{"formula": "Ti5Cd", "sg": "P-6m2", "case": "at 10 GPa", "xc": "OFR2", "density of states within about 0.2 eV of the Fermi level [states/eV per atom]": 0.818}
{"formula": "GaIn4P4As", "sg": "I-4m2", "xc": "r2SCAN", "volume [Å³ per atom]": 25.1}
{"formula": "HfZrTiTeSe5", "sg": "P1", "xc": "rVV10", "density of states within about 0.2 eV of the Fermi level [states/eV per atom]": 0.193}
{"formula": "NbWSiC3", "sg": "P3m1", "case": "-0.8% biaxial strain in the (10-10) plane", "xc": "PBEsol", "density of states within about 0.2 eV of the Fermi level [states/eV per atom]": 0.428, "energy relative to the unstrained cell [meV/atom]": 2.161, "mean in-plane stress, positive in tension [GPa]": -3.604}
{"formula": "CdLiRbS2", "sg": "P3m1", "case": "on the lattice of CsLiCdS2", "xc": "r2SCAN", "computed band gap [eV]": 1.88}
{"formula": "Be4Se3O", "sg": "P-43m", "xc": "r2SCAN", "computed band gap [eV]": 2.07}
{"formula": "PbSn2ZnS4", "sg": "Cm", "case": "+3% biaxial strain in the (100) plane, other dimensions held", "xc": "PBEsol", "remark": "doubtful", "mean electronic relative permittivity": 11.12, "long-wavelength refractive index (mean over directions)": 3.335}
{"formula": "Si4GeC3", "sg": "P-43m", "case": "+1.6% biaxial strain in the (001) plane", "xc": "HSE03", "volume [Å³ per atom]": 12.9}
{"formula": "MoWV2", "sg": "Fm-3m", "case": "at 1.5 GPa", "xc": "HSEsol", "density of states within about 0.2 eV of the Fermi level [states/eV per atom]": 0.589, "mean Fermi velocity [10⁵ m/s]": 7.450}
{"formula": "TaInS2", "sg": "P-6m2", "case": "+1.2% uniaxial strain along [0001]", "xc": "HSEsol", "computed band gap [eV]": 0.00}
{"formula": "SrPbTeO6", "sg": "P312", "xc": "PBEsol", "volume [Å³ per atom]": 15.2}
{"formula": "MoTiW2Te8", "sg": "P-6m2", "case": "+1.5% uniaxial strain along [11-20], other dimensions held", "xc": "HISS", "remark": "doubtful", "computed smallest direct gap [eV]": 1.036}
{"formula": "ZnCu2GeSeS2Te", "sg": "Cm", "xc": "PBEsol+D3(BJ)", "remark": "doubtful: it includes the strain energy of another functional's geometry", "energy of mixing from Cu2ZnGeS3Te and Cu2ZnGeSe3Te in the Cm structure [meV/atom]": 8.804}
{"formula": "LuSbO4", "sg": "P2/c", "xc": "HSE06+BSE", "refractive index at 589 nm with excitons": 2.063}
{"formula": "Zn4Be2Se4STe", "sg": "P1", "xc": "PBEsol", "remark": "without LO-TO splitting", "top optical phonon [cm⁻¹]": 476}
{"formula": "RuLiP2O6", "sg": "R3", "xc": "r2SCAN", "volume [Å³ per atom]": 16.2}